First-principles data

compound & symmetry & case & theory & result \\
\hline
PtK$_2$S$_2$ & Cmc2$_1$ & at 4 GPa & DFT-r2SCAN & longest distance from K to its first shell of neighbours 4.061 Å; change in volume -8.349 % \\
K$_2$Rb$_2$SeS & Pmn2$_1$ & -0.5% biaxial strain in the (010) plane & DFT-r2SCAN & longest distance from K to its first shell of neighbours 3.316 Å; strain normal to the (010) plane 0.431 % \\
Rb$_2$K$_2$CsF$_5$ & C2/m & -2% uniaxial strain along [001] & DFT-r2SCAN & longest distance from K to its first shell of neighbours 2.795 Å; mean transverse strain 0.709 % \\
K$_3$H$_2$F & Immm & at 1.5 GPa & DFT-r2SCAN & longest distance from K to its first shell of neighbours 2.754 Å; change in volume -6.422 % \\
K2CaCl4 & C2/m & -1% biaxial strain in the (010) plane & DFT-r2SCAN & longest distance from K to its first shell of neighbours 3.597 Å; strain normal to the (010) plane 0.633 % \\
K4H2ClBr & P2/m & at 4 GPa & DFT-r2SCAN & longest distance from K to its first shell of neighbours 3.063 Å; change in volume -17.01 % \\
K2NaH2F & Cm & +2.4% biaxial strain in the (001) plane & DFT-r2SCAN & longest distance from K to its first shell of neighbours 2.879 Å; strain normal to the (001) plane -1.076 % \\
K$_2$S$_2$O$_5$ & P2$_1$/m & -1.5% biaxial strain in the (001) plane & DFT-HSE06 & longest distance from K to its first shell of neighbours 3.026 Å; strain normal to the (001) plane 2.202 % \\
RbKPdBr4 & Pmmm & at 1.5 GPa & DFT-HSE06 & longest distance from K to its first shell of neighbours 3.341 Å; change in volume -10.37 % \\